Calculated properties

(100)-oriented Cu₂BaSi surface in Pmmn, d_slab = 12.5 Å / HSEsol+SOC (remark: doubtful: it includes the strain energy of another functional's geometry) / surface energy σ: 0.9 J/m2
(100)-oriented TiZr₃O₈ surface in Cmmm, d_slab = 10.1 Å / MACE-MPA-0 (machine-learned potential) / surface energy σ: 0.8 J/m2
(101̄1)-oriented Sn₄CuPd₂ surface in R3̄m, d_slab = 11.0 Å / SOGGA (remark: doubtful: it includes the strain energy of another functional's geometry) / surface energy σ: 0.9 J/m2
KNaGe2As2 in P3m1, (11-20) surface, 5.7 Å film / PBEsol / surface energy σ: 0.4 J/m2